Calculated properties

| Crystal | Space group | Functional | Result |
|---|---|---|---|
| tetragonal Hf$_2$In$_5$ | P4/mbm | r²SCAN+rVV10 | spin polarisation of the current, negative for the minority spin 0.0 %; root-mean-square Fermi velocity 4.76 10⁵ m/s; lowest plasma frequency of any direction 2.24 eV; resistivity times mean free path 21.5 10⁻¹⁶ Ω m²; resistivity times mean free path, along the best axis 10.4 10⁻¹⁶ Ω m²; resistivity times mean free path, along the worst axis 46.6 10⁻¹⁶ Ω m² |
| ZrNi2P2 | I4/mmm | DFT (PBEsol) | spin polarisation of the current, negative for the minority spin 0.0 % |
| YCo3Ge2 | P6/mmm | DFT (PBE) | spin polarisation of the current, negative for the minority spin 0.0 % |
| cubic TiNbRe$_2$ | Fm$\bar{3}$m | DFT (r2SCAN) | spin polarisation of the current, negative for the minority spin 0.0 %; lowest plasma frequency of any direction 6.77 eV; highest plasma frequency of any direction 6.77 eV; resistivity times mean free path 8.5 10⁻¹⁶ Ω m²; resistivity times mean free path, along the best axis 8.5 10⁻¹⁶ Ω m²; resistivity times mean free path, along the worst axis 8.5 10⁻¹⁶ Ω m² |
| trigonal SrLaCd$_2$Ge$_2$ | P$\bar{3}$m1 | DFT (r2SCAN) | spin polarisation of the current, negative for the minority spin 0.0 % |
| tetragonal ScFeGa$_5$ | P4/mmm | DFT (r2SCAN) | spin polarisation of the current, negative for the minority spin 0.0 %; lowest plasma frequency of any direction 2.96 eV; highest plasma frequency of any direction 3.54 eV; resistivity times mean free path 25.5 10⁻¹⁶ Ω m²; resistivity times mean free path, along the best axis 19.7 10⁻¹⁶ Ω m²; resistivity times mean free path, along the worst axis 29.9 10⁻¹⁶ Ω m² |
| orthorhombic Rb$_2$Au$_2$Cd | Immm | DFT (r2SCAN) | spin polarisation of the current, negative for the minority spin 0.0 % |
| monoclinic CsZr$_2$Se$_4$ | P2$_1$/m | r²SCAN+rVV10 | spin polarisation of the current, negative for the minority spin 0.0 %; root-mean-square Fermi velocity 4.45 10⁵ m/s; lowest plasma frequency of any direction 0.20 eV; resistivity times mean free path 36.5 10⁻¹⁶ Ω m²; resistivity times mean free path, along the best axis 23.2 10⁻¹⁶ Ω m²; highest plasma frequency of any direction 3.11 eV |
| hexagonal BaPtP | P$\bar{6}$m2 | DFT (r2SCAN) | spin polarisation of the current, negative for the minority spin 0.0 %; lowest plasma frequency of any direction 1.13 eV; highest plasma frequency of any direction 5.65 eV; resistivity times mean free path 17.2 10⁻¹⁶ Ω m²; resistivity times mean free path, along the best axis 12.1 10⁻¹⁶ Ω m²; resistivity times mean free path, along the worst axis 124.0 10⁻¹⁶ Ω m² |
| CsCl-type TaRu | - | DFT (r2SCAN) | spin polarisation of the current, negative for the minority spin 33 %; lowest plasma frequency of any direction 6.41 eV; highest plasma frequency of any direction 6.41 eV; resistivity times mean free path 6.5 10⁻¹⁶ Ω m²; resistivity times mean free path, along the best axis 6.5 10⁻¹⁶ Ω m²; resistivity times mean free path, along the worst axis 6.5 10⁻¹⁶ Ω m² |
| tetragonal KIr$_2$P$_2$ | I4/mmm | DFT (r2SCAN) | spin polarisation of the current, negative for the minority spin 0.0 % |
| SrPtP | P63/mmc | DFT (r2SCAN) | spin polarisation of the current, negative for the minority spin 0.0 %; lowest plasma frequency of any direction 1.24 eV; highest plasma frequency of any direction 6.15 eV; resistivity times mean free path 15.2 10⁻¹⁶ Ω m²; resistivity times mean free path, along the best axis 10.5 10⁻¹⁶ Ω m²; resistivity times mean free path, along the worst axis 128.4 10⁻¹⁶ Ω m² |
| orthorhombic Ho$_2$CuSb$_4$ | Pccm | r²SCAN+rVV10 | spin polarisation of the current, negative for the minority spin 0.0 %; root-mean-square Fermi velocity 8.17 10⁵ m/s; lowest plasma frequency of any direction 2.37 eV; resistivity times mean free path 18.6 10⁻¹⁶ Ω m²; resistivity times mean free path, along the best axis 13.1 10⁻¹⁶ Ω m²; resistivity times mean free path, along the worst axis 55.7 10⁻¹⁶ Ω m² |